Relaxed structures from a DFT study of Cu on Zn's site at the threading mixed (a+c) dislocation in ZnO (P63mc)

They can include metastable forms and reference structures, such as a clean host or a free molecule. Learned potentials proposed many of the starting structures, and made any amorphous part.

The defect in the dipole's cell (CuO336Zn335, charge -1), relaxed in r2SCAN:
672
Lattice="19.4025 -19.5811 2.2742 19.1206 19.5811 -3.3933 0 0 10.4225" pbc="T T T"
O 21.896 9.299 -1.952
O 17.101 12.1 -2.021
O 23.55 12.128 -1.98
O 15.607 14.984 -1.99
O 20.343 12.105 -1.928
O 18.889 14.917 -1.838
O 22.128 14.929 -1.817
Zn 28.355 7.497 -1.741
Zn 13.815 10.287 -1.669
Zn 26.728 10.253 -1.595
O 17.658 17.722 -1.645
O 20.866 17.717 -1.616
Zn 15.412 7.352 -1.511
Zn 15.459 13.076 -1.485
Zn 25.157 7.486 -1.408
Zn 17.021 10.211 -1.429
Zn 23.514 10.262 -1.376
Zn 25.179 13.06 -1.392
Zn 26.884 4.744 -1.342
Zn 18.696 7.417 -1.305
Zn 21.955 7.456 -1.269
Zn 20.278 10.231 -1.324
Zn 18.708 13.023 -1.309
Zn 21.954 13.044 -1.279
Zn 17.24 15.833 -1.208
Zn 28.871 2.108 -1.053
Zn 20.522 4.664 -1.094
Zn 23.744 4.679 -1.133
Zn 20.504 15.829 -1.136
Zn 35.703 0.923 -1.048
Zn 32.518 1.259 -1.039
Zn 25.755 1.912 -0.905
Zn 19.258 18.625 -0.915
Zn 19.361 1.903 -0.811
Zn 22.563 1.901 -0.824
O 32.932 4.813 -0.645
Zn 21.338 -0.889 -0.478
Zn 24.537 -0.888 -0.513
Zn 27.708 -0.832 -0.532
O 8.449 1.936 -0.51
O 11.65 1.882 -0.522
Zn 34.575 3.747 -0.48
O 7.216 4.702 -0.285
O 31.692 -4.411 -0.166
Zn 26.592 -3.664 -0.174
Zn 13.008 0.555 -0.204
O 10.548 4.619 -0.12
O 9.027 7.471 -0.082
Zn 29.872 -3.541 0.007
Zn 3.634 0.916 0.023
Zn 6.839 0.929 0.015
Zn 10.023 0.873 0.008
Zn 28.387 -6.433 0.147
O 29.868 4.785 0.067
O 10.694 10.31 0.051
Zn 17.037 -3.742 0.165
Zn 5.577 3.729 0.245
O 12.305 7.379 0.17
O 28.271 7.536 0.225
Zn 8.828 3.71 0.311
O 13.868 10.297 0.327
Zn 31.621 -6.323 0.441
Zn 31.586 3.978 0.398
O 13.955 4.4 0.361
Zn 7.359 6.537 0.437
O 26.663 10.297 0.374
Zn 12.123 3.568 0.524
O 15.472 7.356 0.488
O 15.506 13.101 0.505
O 33.846 -1.735 0.586
O 26.855 4.711 0.623
Zn 10.592 6.465 0.606
O 25.122 7.488 0.56
O 17.057 10.225 0.559
O 23.484 10.285 0.598
O 25.122 13.115 0.582
Zn 15.585 -6.579 0.701
O 12.342 -4.731 0.654
Zn 29.953 6.635 0.658
O 18.721 7.402 0.682
O 21.952 7.446 0.708
O 20.281 10.244 0.656
O 18.72 13.056 0.675
O 21.932 13.082 0.699
O 10.739 -7.487 0.819
Zn 33.337 -3.631 0.805
O 17.25 4.547 0.785
O 23.747 4.646 0.843
Zn 12.231 9.277 0.791
Zn 28.337 9.383 0.839
O 17.263 15.888 0.783
O 20.491 15.881 0.848
O 35.742 1.014 0.941
O 32.553 1.363 0.943
O 28.931 1.977 0.92
O 20.536 4.62 0.891
Zn 13.825 6.323 0.941
Zn 13.798 12.197 0.945
Zn 14.009 -9.352 0.958
Zn 14.046 -3.94 1.061
O 30.615 -0.599 1.145
O 25.784 1.852 1.079
Zn 26.783 6.598 1.106
Zn 15.399 9.264 1.07
Zn 25.126 9.352 1.147
O 19.243 18.688 1.064
O 7.586 -7.466 1.201
Zn 12.421 -6.597 1.237
O 9.293 -4.688 1.226
O 16.168 1.718 1.197
O 19.379 1.829 1.175
O 22.586 1.844 1.159
Zn 28.511 3.857 1.195
Zn 17.066 12.103 1.198
Zn 15.558 14.948 1.216
Zn 35.483 -0.912 1.33
Zn 17.078 6.471 1.26
Zn 23.588 6.538 1.338
Zn 18.657 9.296 1.254
Zn 21.91 9.326 1.284
Zn 20.33 12.107 1.303
Zn 23.562 12.132 1.259
Zn 10.813 -9.344 1.419
O 27.725 -0.927 1.439
Zn 15.583 3.624 1.367
Zn 20.351 6.522 1.385
Zn 18.861 14.895 1.388
Zn 22.111 14.909 1.415
O 6.194 -4.635 1.481
O 11.332 -1.951 1.531
O 21.353 -0.963 1.506
O 24.56 -0.959 1.468
Zn 32.51 -0.632 1.468
Zn 25.379 3.739 1.49
O 34.524 3.886 1.484
O 14.93 -1.371 1.573
O 18.13 -1.021 1.573
Zn 18.904 3.725 1.565
Zn 22.169 3.735 1.591
Zn 17.63 17.678 1.589
Zn 20.841 17.68 1.613
Zn 9.247 -6.576 1.72
O 8.163 -1.825 1.667
Zn 30.669 1.456 1.706
Zn 10.943 -3.841 1.779
O 23.362 -3.752 1.79
O 26.629 -3.75 1.818
O 4.957 -1.834 1.753
O 12.967 0.583 1.751
Zn 27.456 1.005 1.784
Zn 34.202 1.971 1.752
O 20.143 -3.757 1.876
Zn 17.827 0.905 1.94
Zn 21.003 0.945 1.908
Zn 24.218 0.95 1.866
O 20.131 -14.89 2.03
O 23.35 -14.885 1.957
O 21.909 -6.544 2.045
O 25.152 -6.536 2.01
O 29.962 -3.659 2.011
O 10.043 0.949 1.981
O 3.66 0.961 2.005
O 6.869 0.982 1.995
O 21.898 -12.114 2.118
O 25.145 -12.099 2.087
O 23.571 -9.325 2.107
O 26.833 -9.303 2.144
O 28.424 -6.48 2.135
O 16.972 -3.878 2.126
Zn 7.816 -3.715 2.101
Zn 14.851 0.634 2.121
O 16.976 -14.827 2.237
O 20.344 -9.339 2.222
O 18.7 -6.585 2.244
Zn 4.618 -3.721 2.234
Zn 22.978 -1.85 2.218
Zn 26.183 -1.838 2.205
Zn 29.421 -1.715 2.162
O 5.603 3.778 2.23
Zn 19.818 -18.689 2.32
O 18.691 -12.09 2.296
Zn 19.778 -1.856 2.287
O 31.4 3.651 2.25
O 8.871 3.776 2.302
O 31.679 -6.344 2.444
Zn 16.592 -1.969 2.39
Zn 13.055 -1.464 2.355
Zn 9.824 -0.977 2.357
Zn 6.578 -0.922 2.434
O 7.382 6.574 2.421
Zn 21.754 -15.882 2.539
O 17.122 -9.319 2.501
Zn 21.778 -4.643 2.538
Zn 25 -4.625 2.499
Zn 3.35 -0.936 2.472
O 12.206 3.67 2.528
O 15.494 -12.055 2.636
Zn 28.293 -4.545 2.606
Zn 33.056 4.642 2.589
O 10.634 6.498 2.595
O 29.871 6.504 2.622
Zn 18.567 -15.904 2.652
Zn 23.53 -13.06 2.681
Zn 25.202 -10.235 2.738
Zn 23.544 -7.441 2.684
Zn 26.785 -7.404 2.715
O 15.492 -6.539 2.667
Zn 18.639 -4.688 2.724
Zn 11.726 1.736 2.697
Zn 2.051 1.853 2.723
Zn 5.266 1.881 2.704
Zn 8.481 1.87 2.721
Zn 20.318 -13.081 2.778
Zn 21.983 -10.267 2.782
Zn 28.439 -10.23 2.835
Zn 20.356 -7.47 2.809
O 33.409 -3.587 2.819
O 12.273 9.272 2.788
O 28.265 9.306 2.805
O 13.921 -9.298 2.925
Zn 30.033 -7.358 2.903
O 13.847 -3.664 2.912
Zn 7.228 4.672 2.94
O 13.88 6.318 2.945
O 13.857 12.175 2.947
Zn 17.144 -13.046 3.03
Zn 18.782 -10.258 2.977
Zn 31.597 -4.409 3.005
O 12.308 -12.037 3.126
Zn 17.17 -7.462 3.107
Zn 10.528 4.576 3.091
O 26.708 6.515 3.074
Zn 9.002 7.468 3.137
O 15.444 9.237 3.066
O 25.083 9.312 3.117
O 12.332 -6.503 3.206
Zn 15.508 -4.654 3.214
O 28.389 3.701 3.157
O 18.679 9.272 3.238
O 17.106 12.094 3.189
O 23.551 12.127 3.232
O 15.604 14.961 3.216
Zn 15.599 -10.236 3.332
O 35.488 -0.841 3.308
Zn 30.119 4.661 3.318
O 17.114 6.428 3.251
O 23.546 6.481 3.313
O 21.899 9.3 3.261
Zn 10.652 10.32 3.266
O 20.343 12.108 3.284
O 10.729 -9.274 3.387
O 32.474 -0.584 3.433
O 15.647 3.545 3.374
O 20.347 6.476 3.365
Zn 12.24 7.37 3.378
O 18.88 14.926 3.376
O 22.125 14.931 3.395
Zn 13.999 -12.97 3.491
O 25.305 3.653 3.464
Zn 13.842 4.399 3.541
Zn 28.386 7.462 3.466
Zn 13.816 10.279 3.543
Zn 14.007 -7.462 3.573
O 18.912 3.657 3.556
O 22.134 3.663 3.573
Zn 26.74 10.239 3.616
O 17.645 17.746 3.573
O 20.862 17.722 3.596
O 9.162 -6.499 3.688
O 10.804 -3.702 3.743
O 30.549 1.244 3.655
O 34.22 2.1 3.72
Zn 15.414 7.349 3.7
Zn 15.463 13.061 3.73
Zn 12.409 -10.209 3.785
Zn 33.848 -1.86 3.791
O 24.143 0.862 3.847
O 27.347 0.892 3.768
Zn 25.172 7.478 3.804
Zn 17.024 10.207 3.783
Zn 23.52 10.259 3.835
Zn 25.183 13.055 3.819
Zn 12.51 -4.673 3.902
O 17.785 0.832 3.917
O 20.953 0.866 3.887
Zn 26.917 4.731 3.865
Zn 18.7 7.415 3.907
Zn 21.961 7.455 3.942
Zn 20.28 10.232 3.886
Zn 18.706 13.029 3.902
Zn 21.955 13.044 3.932
Zn 17.216 4.601 3.994
Zn 17.222 15.85 3.993
Zn 10.839 -7.448 4.066
O 7.731 -3.635 4.073
O 14.773 0.58 4.081
Zn 32.503 1.295 4.126
Zn 20.526 4.663 4.118
Zn 23.756 4.678 4.079
Zn 20.499 15.833 4.075
O 4.57 -3.66 4.212
O 22.929 -1.921 4.197
O 26.142 -1.92 4.184
O 29.342 -1.884 4.153
Zn 35.71 0.912 4.186
Zn 28.898 2.067 4.177
O 19.843 -18.634 4.305
O 19.725 -1.931 4.265
O 12.966 -1.324 4.319
O 9.735 -0.884 4.344
Zn 25.759 1.911 4.31
Zn 19.253 18.629 4.299
Zn 7.632 -7.456 4.449
O 16.591 -2.097 4.367
O 6.512 -0.848 4.415
Zn 16.154 1.853 4.407
Zn 19.362 1.902 4.4
Zn 22.565 1.899 4.388
O 21.768 -15.833 4.52
Zn 9.327 -4.718 4.474
O 21.717 -4.687 4.513
O 24.968 -4.667 4.483
O 3.31 -0.874 4.453
Zn 30.743 -0.583 4.45
O 32.871 4.775 4.536
O 18.564 -15.833 4.63
O 28.296 -4.601 4.605
O 23.535 -13.022 4.66
O 25.206 -10.219 4.719
O 23.52 -7.45 4.661
O 26.795 -7.415 4.702
O 18.542 -4.75 4.691
Zn 6.191 -4.657 4.721
Zn 21.34 -0.89 4.733
Zn 24.547 -0.89 4.697
Zn 27.73 -0.84 4.667
O 2.016 1.909 4.703
O 5.23 1.936 4.684
O 8.449 1.937 4.702
O 11.651 1.882 4.689
O 20.302 -13.036 4.753
O 21.959 -10.247 4.756
O 28.467 -10.219 4.825
O 20.296 -7.481 4.778
Zn 11.251 -2.075 4.773
Zn 14.897 -1.297 4.806
Zn 18.117 -0.912 4.796
Zn 34.551 3.765 4.751
O 18.732 -10.244 4.946
O 30.081 -7.374 4.905
Zn 8.125 -1.877 4.898
O 7.215 4.702 4.927
O 17.1 -12.994 4.997
O 31.694 -4.446 5.032
Zn 23.347 -3.683 5.017
Zn 26.594 -3.665 5.04
Zn 4.928 -1.87 4.984
Zn 13.009 0.556 5.008
Zn 18.25 -17.735 5.063
O 17.079 -7.503 5.074
Zn 20.147 -3.677 5.109
O 10.548 4.62 5.092
O 9.027 7.472 5.13
Zn 23.383 -14.917 5.19
Zn 25.141 -6.481 5.241
O 15.352 -4.771 5.168
Zn 29.892 -3.552 5.212
Zn 3.635 0.916 5.236
Zn 6.839 0.93 5.227
Zn 10.024 0.874 5.22
Zn 20.186 -14.932 5.269
Zn 25.151 -12.099 5.317
O 15.514 -10.262 5.298
Zn 23.582 -9.297 5.342
Zn 21.92 -6.49 5.28
O 29.975 4.698 5.273
O 10.694 10.311 5.263
Zn 21.933 -12.12 5.356
Zn 26.818 -9.277 5.369
Zn 28.388 -6.43 5.356
Zn 17.034 -3.745 5.377
O 12.305 7.379 5.382
O 28.296 7.504 5.428
Zn 17.059 -14.895 5.48
O 13.896 -13.034 5.451
Zn 18.756 -12.113 5.539
Zn 20.382 -9.318 5.464
O 13.898 -7.516 5.538
Zn 18.739 -6.535 5.488
Zn 5.576 3.731 5.456
Zn 8.828 3.711 5.523
O 13.869 10.298 5.54
O 13.955 4.4 5.572
Zn 7.359 6.538 5.649
O 26.674 10.284 5.584
Zn 17.187 -9.344 5.747
Zn 31.618 -6.344 5.658
Zn 12.123 3.569 5.735
Zn 31.636 3.737 5.699
O 15.473 7.356 5.7
O 15.51 13.101 5.72
O 12.318 -10.268 5.751
O 33.958 -1.824 5.771
O 26.89 4.701 5.83
Zn 10.592 6.465 5.818
Zn 29.973 6.558 5.843
O 25.135 7.481 5.772
O 17.059 10.224 5.771
O 23.489 10.281 5.809
O 25.127 13.109 5.793
Zn 15.578 -12.132 5.89
Zn 15.582 -6.586 5.914
O 12.339 -4.739 5.865
O 18.724 7.401 5.894
O 21.958 7.444 5.919
O 20.284 10.242 5.867
O 18.723 13.053 5.886
O 21.935 13.08 5.91
O 10.739 -7.5 6.03
Zn 33.321 -3.679 6.033
O 32.367 1.877 5.982
O 17.253 4.547 5.997
Zn 12.231 9.278 6.003
Zn 28.345 9.353 6.041
O 17.269 15.884 5.985
O 28.959 1.949 6.147
O 20.542 4.62 6.103
O 23.762 4.643 6.054
O 20.494 15.881 6.059
Zn 14.005 -9.363 6.169
O 35.666 1.043 6.179
Zn 13.825 6.324 6.153
Zn 13.799 12.2 6.156
Zn 14.044 -3.952 6.271
O 25.788 1.849 6.291
Zn 26.799 6.587 6.315
Zn 15.4 9.264 6.281
O 19.236 18.687 6.278
Zn 12.425 -12.12 6.379
O 7.59 -7.477 6.415
O 9.293 -4.694 6.438
O 30.608 -0.541 6.428
O 16.168 1.718 6.408
O 19.379 1.829 6.387
O 22.587 1.844 6.371
Zn 28.555 3.835 6.384
Zn 25.131 9.347 6.356
Zn 17.069 12.102 6.41
Zn 15.567 14.953 6.43
Zn 12.42 -6.605 6.45
Cu 32.366 -1.129 6.451
Zn 17.08 6.471 6.471
Zn 23.595 6.536 6.547
Zn 18.66 9.295 6.465
Zn 21.913 9.324 6.494
Zn 20.333 12.105 6.513
Zn 23.565 12.129 6.47
Zn 10.821 -9.358 6.634
O 27.725 -0.935 6.639
Zn 35.462 -0.884 6.582
Zn 15.585 3.625 6.578
Zn 20.355 6.522 6.595
Zn 18.864 14.893 6.595
Zn 22.113 14.908 6.626
O 6.194 -4.639 6.693
O 11.332 -1.954 6.743
O 21.353 -0.963 6.717
O 24.561 -0.959 6.678
Zn 25.403 3.741 6.698
O 34.508 3.925 6.713
O 14.931 -1.368 6.785
O 18.131 -1.021 6.784
Zn 18.908 3.725 6.776
Zn 22.179 3.736 6.8
Zn 17.622 17.67 6.792
Zn 20.837 17.681 6.824
Zn 9.25 -6.582 6.931
O 8.162 -1.827 6.879
Zn 34.08 1.994 6.932
O 18.217 -17.668 7.043
Zn 10.943 -3.844 6.99
O 23.361 -3.752 7.001
O 26.628 -3.751 7.031
O 4.955 -1.834 6.965
O 12.966 0.583 6.963
Zn 27.461 1 6.988
Zn 30.702 1.385 6.989
O 20.141 -3.758 7.087
Zn 21.004 0.946 7.119
Zn 24.221 0.951 7.077
O 20.126 -14.89 7.242
O 23.348 -14.885 7.169
O 25.151 -6.537 7.221
O 29.96 -3.665 7.216
O 10.041 0.948 7.192
Zn 17.827 0.905 7.151
O 3.651 0.963 7.218
O 6.865 0.981 7.207
O 21.895 -12.115 7.33
O 25.144 -12.099 7.298
O 23.569 -9.325 7.319
O 21.908 -6.545 7.256
O 28.423 -6.482 7.344
O 16.97 -3.879 7.338
Zn 7.817 -3.718 7.312
Zn 14.85 0.635 7.332
O 16.963 -14.828 7.446
O 20.34 -9.34 7.434
O 26.833 -9.303 7.355
Zn 4.618 -3.722 7.445
Zn 22.979 -1.849 7.428
Zn 26.183 -1.838 7.418
Zn 29.403 -1.736 7.368
O 5.601 3.777 7.441
Zn 19.823 -18.691 7.538
O 18.684 -12.092 7.507
O 18.696 -6.588 7.455
Zn 19.778 -1.856 7.498
O 8.871 3.776 7.514
Zn 16.592 -1.969 7.6
Zn 13.056 -1.468 7.566
Zn 9.824 -0.979 7.568
Zn 6.577 -0.924 7.646
O 31.375 3.796 7.623
O 7.383 6.574 7.632
O 17.112 -9.327 7.714
O 31.679 -6.338 7.662
Zn 21.777 -4.643 7.749
Zn 24.999 -4.626 7.711
Zn 3.348 -0.936 7.685
O 12.205 3.67 7.739
Zn 21.751 -15.88 7.752
Zn 28.291 -4.549 7.819
Zn 33.04 4.713 7.803
O 10.635 6.498 7.806
O 29.837 6.575 7.812
Zn 18.558 -15.901 7.862
Zn 23.529 -13.059 7.892
O 15.473 -12.075 7.855
Zn 25.201 -10.235 7.949
Zn 23.543 -7.441 7.895
Zn 26.784 -7.404 7.926
O 15.488 -6.541 7.878
Zn 18.637 -4.691 7.935
Zn 11.726 1.736 7.908
Zn 2.037 1.853 7.933
Zn 5.261 1.88 7.915
Zn 8.479 1.869 7.932
Zn 20.313 -13.08 7.989
Zn 21.98 -10.267 7.993
Zn 28.438 -10.229 8.047
Zn 20.354 -7.471 8.019
O 33.415 -3.599 8.049
O 12.274 9.276 7.999
O 28.253 9.333 8.01
O 13.913 -9.302 8.134
Zn 30.033 -7.356 8.116
O 13.845 -3.665 8.12
Zn 17.135 -13.048 8.243
Zn 18.777 -10.26 8.188
Zn 31.596 -4.396 8.223
Zn 7.227 4.672 8.151
O 13.879 6.319 8.156
O 13.855 12.186 8.158
O 12.303 -12.042 8.338
Zn 17.165 -7.468 8.317
O 28.342 3.717 8.349
Zn 10.528 4.577 8.302
O 26.694 6.526 8.285
Zn 9.002 7.469 8.348
O 15.441 9.241 8.277
O 25.077 9.318 8.326
O 12.329 -6.506 8.418
Zn 15.507 -4.655 8.426
O 18.676 9.274 8.449
Zn 15.586 -10.252 8.539
Zn 30.018 4.752 8.53
O 17.112 6.429 8.462
O 23.538 6.481 8.522
Zn 10.654 10.325 8.477
O 10.729 -9.28 8.598
O 35.466 -0.85 8.551
O 15.646 3.546 8.585
O 20.343 6.477 8.576
Zn 12.24 7.372 8.589
Zn 13.969 -13.029 8.69
O 32.38 -0.583 8.683
O 25.287 3.651 8.672
Zn 14.004 -7.468 8.784
O 18.908 3.657 8.766
O 22.126 3.662 8.782
Zn 13.841 4.399 8.752
O 9.162 -6.503 8.899
O 30.565 1.326 8.944
O 34.191 2.099 8.913
Zn 12.406 -10.223 9.002
O 10.803 -3.704 8.955
Zn 33.769 -1.813 8.968
O 27.345 0.894 8.974
Zn 12.51 -4.676 9.114
O 17.784 0.833 9.128
O 20.951 0.867 9.098
O 24.139 0.862 9.057
Zn 17.214 4.603 9.205
Zn 10.837 -7.455 9.277
O 7.731 -3.637 9.284
O 14.771 0.582 9.293
O 4.572 -3.662 9.423
O 22.924 -1.922 9.407
O 26.128 -1.92 9.395
O 29.285 -1.904 9.351
O 19.817 -18.625 9.522
O 19.723 -1.929 9.476
O 12.966 -1.325 9.53
O 16.592 -2.095 9.578
O 9.735 -0.885 9.555
O 6.512 -0.85 9.627
Zn 30.671 -0.579 9.61
Zn 16.154 1.854 9.618
O 21.764 -15.833 9.732
Zn 7.636 -7.468 9.657
Zn 9.327 -4.722 9.685
O 21.718 -4.687 9.724
O 24.967 -4.669 9.694
O 3.309 -0.876 9.664
O 18.556 -15.826 9.838
O 28.291 -4.607 9.817
O 23.536 -13.023 9.87
O 25.206 -10.22 9.93
O 23.521 -7.45 9.873
O 26.794 -7.418 9.913
Zn 6.192 -4.661 9.931
O 18.544 -4.747 9.902
O 2.015 1.908 9.912
O 5.23 1.935 9.895
O 20.305 -13.036 9.963
O 21.961 -10.247 9.967
O 28.469 -10.217 10.036
O 20.298 -7.479 9.989
Zn 11.252 -2.076 9.983
Zn 14.897 -1.295 10.016
Zn 18.116 -0.91 10.007
O 30.085 -7.367 10.117
Zn 8.125 -1.879 10.109
O 17.107 -12.983 10.208
O 18.736 -10.239 10.156
Zn 23.347 -3.683 10.228
Zn 4.928 -1.872 10.195
Zn 18.211 -17.725 10.266
O 17.082 -7.493 10.284
Zn 20.148 -3.675 10.319
Zn 23.38 -14.918 10.401
O 15.352 -4.764 10.379
Zn 20.181 -14.932 10.479
Zn 25.152 -12.1 10.528
O 15.521 -10.239 10.505
Zn 21.923 -6.489 10.491
Zn 25.142 -6.482 10.452
Zn 21.935 -12.12 10.567
Zn 23.583 -9.297 10.553
Zn 26.818 -9.278 10.581
Zn 17.054 -14.885 10.691
O 13.9 -12.979 10.657
Zn 20.386 -9.315 10.675
O 13.9 -7.506 10.749
Zn 18.744 -6.531 10.699
Zn 18.763 -12.107 10.751
O 12.318 -10.243 10.967
Zn 17.195 -9.333 10.956
Zn 15.588 -12.108 11.089
Zn 12.409 -12.1 11.58
O 18.215 -17.662 12.244
